A Ga atom (bonded to 4 O; 3.92 Å from the defect) at interstitial H (charge +1; as a hydroxyl; nearest metals Zn at 2.3 Å, Zn at 2.4 Å, Zn at 2.5 Å, Zn at 2.6 Å and In at 2.8 Å) in a-InGaZnO (In:Ga:Zn = 1:3:6) was studied in DFT (r2SCAN) (remark: not checked against measurements; a learned potential made the glass; includes a lasting rearrangement of the glass; without the cell's charged background, about 0.2 eV higher per unit of positive charge; with the core hole its sign may differ), where its Ga 1s BE shift (initial state only) vs. mean Ga BE of the defect-free film equals -0.09 eV and its initial-state Ga 1s core-level binding energy shift relative to the same atom in the defect-free structure equals -0.19 eV.

A Ga atom (bonded to 4 O and 1 H; to 4 O without the defect; 1.81 Å from the defect) at an O vacancy with one H 2.1 Å away (charge -1; as H on metal; the missing O was bonded to 3 Ga; the metals nearest to the vacant site are Ga at 1.5 Å, Ga at 1.7 Å, Ga at 2.5 Å, Ga at 3.5 Å and Zn at 3.5 Å) in non-crystalline Ga-Zn oxide of metal composition Ga:Zn = 5:1 was studied in DFT (r2SCAN) (remark: not checked against measurements; a learned potential made the glass; metals trap two of the electrons; without the cell's charged background, about 0.2 eV higher per unit of positive charge; with the core hole its sign may differ), where its Ga 1s BE shift (initial state only) vs. mean Ga BE of the defect-free film equals -0.11 eV and its initial-state Ga 1s core-level binding energy shift relative to the same atom in the defect-free structure equals -0.24 eV.

Within DFT (r2SCAN), a Ga atom (bonded to 4 O; to 5 O without the defect; 2.08 Å from the defect) at an O vacancy (charge +2; the missing O was bonded to 1 In and 2 Ga; nearest metals Ga at 2.1 Å, In at 2.1 Å, Ga at 2.2 Å, Ga at 2.6 Å and Ga at 3.4 Å) in non-crystalline In-Ga oxide of metal composition In:Ga = 1:2 (remark: not checked against measurements; a learned potential made the glass; without the cell's charged background, about 0.2 eV higher per unit of positive charge; with the core hole its sign may differ) is found to have a Ga 1s BE shift (initial state only) vs. mean Ga BE of the defect-free film of 0.48 eV and an initial-state Ga 1s core-level binding energy shift relative to the same atom in the defect-free structure of 0.11 eV.

Within DFT (r2SCAN), a Ga atom (bonded to 6 O; to 5 O without the defect; 3.49 Å from the defect) at an O vacancy with one H 3.5 Å away (charge -1; as H on metal; the missing O was bonded to 3 In and 1 Zn; the metals nearest to the vacant site are Zn at 1.5 Å, Zn at 1.7 Å, Zn at 1.8 Å, Zn at 2.4 Å and Zn at 3.2 Å) in InGaZnO₄ in the amorphous phase (remark: not checked against measurements; a learned potential made the glass; metals trap two of the electrons, and in HSE06 such forms are almost never as stable as charge +1; includes a lasting rearrangement of the glass; without the cell's charged background, about 0.2 eV higher per unit of positive charge; with the core hole its sign may differ) is found to have a Ga 1s BE shift (initial state only) vs. mean Ga BE of the defect-free film of 0.27 eV and an initial-state Ga 1s core-level binding energy shift relative to the same atom in the defect-free structure of -0.02 eV.

A Ga atom (bonded to 4 O; to 5 O without the defect; 3.96 Å from the defect) at an O vacancy holding one H (charge -1; as H on metal; the missing O was bonded to 1 In and 2 Ga; nearest metals Ga at 1.3 Å, Ga at 2.0 Å, In at 2.2 Å, Ga at 3.5 Å and Ga at 3.6 Å) in non-crystalline In-Ga oxide of metal composition In:Ga = 1:5 was studied in DFT (r2SCAN) (remark: not checked against measurements; a learned potential made the glass; metals trap two of the electrons, and in HSE06 such forms are almost never as stable as charge +1; without the cell's charged background, about 0.2 eV higher per unit of positive charge; with the core hole its sign may differ), where its Ga 1s BE shift (initial state only) vs. mean Ga BE of the defect-free film equals 0.07 eV and its initial-state Ga 1s core-level binding energy shift relative to the same atom in the defect-free structure equals 0.07 eV.

A Ga atom (bonded to 4 O; to 5 O without the defect; 1.45 Å from the defect) at an O vacancy (charge 0; the missing O was bonded to 3 Ga; nearest metals Ga at 1.4 Å, Ga at 2.2 Å, Ga at 2.8 Å, Zn at 3.3 Å and Ga at 3.3 Å) in non-crystalline Ga-Zn oxide of metal composition Ga:Zn = 2:1 was studied in DFT (r2SCAN) (remark: not checked against measurements; a learned potential made the glass; with the core hole its sign may differ), where its Ga 1s BE shift (initial state only) vs. mean Ga BE of the defect-free film equals 0.03 eV and its initial-state Ga 1s core-level binding energy shift relative to the same atom in the defect-free structure equals -0.44 eV.

Within DFT (r2SCAN), a Ga atom (bonded to 4 O; 2.40 Å from the defect) at interstitial H (charge +1; as a hydroxyl; nearest metals Ga at 2.4 Å, Zn at 2.6 Å, Zn at 2.9 Å, Ga at 3.2 Å and Zn at 3.2 Å) in non-crystalline Ga-Zn oxide of metal composition Ga:Zn = 1:1 (remark: not checked against measurements; a learned potential made the glass; includes a lasting rearrangement of the glass; without the cell's charged background, about 0.2 eV higher per unit of positive charge; with the core hole its sign may differ) is found to have a Ga 1s BE shift (initial state only) vs. mean Ga BE of the defect-free film of -0.11 eV and an initial-state Ga 1s core-level binding energy shift relative to the same atom in the defect-free structure of 0.10 eV.

A Ga atom (bonded to 4 O; 2.71 Å from the defect) at interstitial H (charge -1; as H on metal; nearest metals In at 1.9 Å, In at 2.5 Å, In at 2.5 Å, Zn at 2.5 Å and Ga at 2.7 Å) in a-InGaZnO (In:Ga:Zn = 2:1:3) was studied in DFT (r2SCAN) (remark: not checked against measurements; a learned potential made the glass; usually not the lowest form at this charge; without the cell's charged background, about 0.2 eV higher per unit of positive charge; with the core hole its sign may differ), where its Ga 1s BE shift (initial state only) vs. mean Ga BE of the defect-free film equals 0.18 eV and its initial-state Ga 1s core-level binding energy shift relative to the same atom in the defect-free structure equals -0.11 eV.

Within DFT (r2SCAN), a Ga atom (bonded to 4 O; 3.59 Å from the defect) at an O vacancy (charge 0; the missing O was bonded to 2 In and 2 Ga; nearest metals Ga at 1.6 Å, Ga at 1.7 Å, In at 2.6 Å, In at 2.8 Å and Ga at 3.4 Å) in non-crystalline In-Ga oxide of metal composition In:Ga = 2:1 (remark: not checked against measurements; a learned potential made the glass; includes a lasting rearrangement of the glass; with the core hole its sign may differ) is found to have a Ga 1s BE shift (initial state only) vs. mean Ga BE of the defect-free film of 0.03 eV and an initial-state Ga 1s core-level binding energy shift relative to the same atom in the defect-free structure of 0.12 eV.

Within DFT (r2SCAN), a Ga atom (bonded to 4 O; 2.38 Å from the defect) at interstitial H (charge +1; as a hydroxyl; nearest metals Ga at 2.4 Å, Ga at 2.4 Å, Ga at 2.8 Å, Zn at 2.9 Å and Ga at 3.0 Å) in a-InGaZnO (In:Ga:Zn = 1:4:1) (remark: not checked against measurements; a learned potential made the glass; without the cell's charged background, about 0.2 eV higher per unit of positive charge; with the core hole its sign may differ) is found to have a Ga 1s BE shift (initial state only) vs. mean Ga BE of the defect-free film of 0.58 eV and an initial-state Ga 1s core-level binding energy shift relative to the same atom in the defect-free structure of 0.18 eV.

Within DFT (r2SCAN), a Ga atom (bonded to 4 O; 3.10 Å from the defect) at an O vacancy (charge +2; the missing O was bonded to 2 In, 1 Ga and 1 Zn; nearest metals In at 2.5 Å, Zn at 2.5 Å, In at 2.6 Å, Ga at 3.1 Å and Ga at 3.1 Å) in a-InGaZnO (In:Ga:Zn = 3:2:1) (remark: not checked against measurements; a learned potential made the glass; without the cell's charged background, about 0.2 eV higher per unit of positive charge; with the core hole its sign may differ) is found to have a Ga 1s BE shift (initial state only) vs. mean Ga BE of the defect-free film of -0.42 eV and an initial-state Ga 1s core-level binding energy shift relative to the same atom in the defect-free structure of -0.18 eV.

Within DFT (r2SCAN), a Ga atom (bonded to 4 O; 3.89 Å from the defect) at an O vacancy with one H 2.4 Å away (charge -1; as H on metal; the missing O was bonded to 3 Ga; the metals nearest to the vacant site are Ga at 1.4 Å, Zn at 2.0 Å, Ga at 2.3 Å, Zn at 3.0 Å and Ga at 3.2 Å) in a-InGaZnO (In:Ga:Zn = 1:2:1) (remark: not checked against measurements; a learned potential made the glass; metals trap two of the electrons, and in HSE06 such forms are almost never as stable as charge +1; without the cell's charged background, about 0.2 eV higher per unit of positive charge; with the core hole its sign may differ) is found to have a Ga 1s BE shift (initial state only) vs. mean Ga BE of the defect-free film of 0.10 eV and an initial-state Ga 1s core-level binding energy shift relative to the same atom in the defect-free structure of 0.28 eV.

A Ga atom (bonded to 4 O; 3.66 Å from the defect) at interstitial H (charge -1; as a hydroxyl; nearest metals Zn at 2.4 Å, Ga at 2.6 Å, Zn at 2.6 Å, Ga at 2.7 Å and Zn at 2.8 Å) in a-InGaZnO (In:Ga:Zn = 1:1:4) was studied in DFT (r2SCAN) (remark: not checked against measurements; a learned potential made the glass; the structure isn't a minimum in HSE06; it may ionize in a larger cell; metals trap two of the electrons, and in HSE06 such forms are almost never as stable as charge +1; includes a lasting rearrangement of the glass; without the cell's charged background, about 0.2 eV higher per unit of positive charge; with the core hole its sign may differ), where its Ga 1s BE shift (initial state only) vs. mean Ga BE of the defect-free film equals 0.24 eV and its initial-state Ga 1s core-level binding energy shift relative to the same atom in the defect-free structure equals 0.05 eV.

A Ga atom (bonded to 4 O; 3.48 Å from the defect) at an O vacancy holding two H (charge 0; as two H on metals; the missing O was bonded to 2 In and 2 Ga; nearest metals Ga at 2.2 Å, In at 2.3 Å, In at 2.4 Å, Ga at 2.5 Å and In at 3.4 Å) in amorphous In-Ga-Zn oxide (In:Ga:Zn = 2:3:1) was studied in DFT (r2SCAN) (remark: not checked against measurements; a learned potential made the glass; with the core hole its sign may differ), where its Ga 1s BE shift (initial state only) vs. mean Ga BE of the defect-free film equals -0.03 eV and its initial-state Ga 1s core-level binding energy shift relative to the same atom in the defect-free structure equals -0.14 eV.

Within DFT (r2SCAN), a Ga atom (bonded to 4 O; 3.56 Å from the defect) at an O vacancy holding one H (charge +1; as H on metal; the missing O was bonded to 3 Ga; nearest metals Ga at 1.8 Å, Ga at 2.1 Å, Ga at 2.4 Å, Ga at 3.2 Å and Ga at 3.5 Å) in Ga₂O₃ in the amorphous phase (remark: not checked against measurements; a learned potential made the glass; without the cell's charged background, about 0.2 eV higher per unit of positive charge; with the core hole its sign may differ) is found to have a Ga 1s BE shift (initial state only) vs. mean Ga BE of the defect-free film of 0.28 eV and an initial-state Ga 1s core-level binding energy shift relative to the same atom in the defect-free structure of 0.12 eV.